DFT results

DFT (PBEsol) predicts that the (110) surface of LaYAgZn [F-43m] (10.3 Å film) has a surface energy of 0.95 J/m2. PET-OMAD-S (machine-learned potential) predicts that orthorhombic WSiGe [Amm2] has a bulk modulus of 194 GPa. r2SCAN+SOC gives hexagonal ZrRh$_{3}$Ge$_{2}$(10-10) surface [P6$_{3}$/mmc] (film 3.7 angstroms in thickness) a density of states within about 0.2 eV of the Fermi level of 0.710 states/eV per atom. DFT (PBEsol) predicts that the (010) surface of Ce2Ni2Sn [Immm] (5.8 Å film) has a density of states within about 0.2 eV of the Fermi level of 2.202 states/eV per atom, a spin polarisation near the Fermi level of 30.55 % and a largest spin moment on one atom of 0.278 μB.